Crystal	System	Functional	Remark	E_ads for reactive adsorption from the gas phase (negative if exothermic) [eV]
OH on GaN(0001) whose topmost Ga atoms carry H at 75% occupancy	coverage 0.95 per nm², reacted: OH2 (with H from the surface, on Ga)	RPBE-D3//r2SCAN+rVV10	not checked against measurements; the slab has an unscreened polarization field; other products may be lower	-2.87